Simulation summary

Q: What does a mean-field microkinetic model on RPBE//rev-vdW-DF2 (worse than guessing on published processes) give for NiAl thermal ALD on Al/Ni-terminated NiAl(110) using sequential pulses of Ni(acac)2, Al(CH3)2Cl and H2 (doses: 10 Pa for 2 s then 100 Pa for 10 s then 100 Pa for 10 s, with 5 s purges, acac: acetylacetonate) (remark: this model missed its lab check; the model has no sink for the precursor's carbon, so any that stays limits growth; saturation is unsure, as dense layers rebuild the surface; no growth of NiAl, with solid C favoured; that may be false, as this functional puts deposition too far uphill)?
A: The net Al atom uptake per ALD cycle at 300 °C is 0.00 atoms/nm² and the net Ni atom uptake per ALD cycle at 300 °C is 0.00 atoms/nm².

Task: estimate the a mean-field microkinetic model on rev-vdW-DF2 (worse than guessing on published processes) result for thermal ALD of IrAl on Al/Ir-terminated IrAl(110) from Ir(CH2CHCH2)(CO)3, then Al(CH3)2Cl, then H2 (doses: 10 Pa for 2 s then 100 Pa for 10 s then 100 Pa for 10 s, with 5 s purges) (remark: this model missed its lab check; growth from the precursor alone may be false; the model has no sink for the precursor's carbon, so any that stays limits growth; no growth of IrAl, with solid Al2O3 favoured; that may be false, as this functional puts deposition too far uphill; not yet steady).
Answer: net Al atom uptake per ALD cycle at 100 °C 0.054 atoms/nm² and net Ir atom uptake per ALD cycle at 100 °C 0.054 atoms/nm²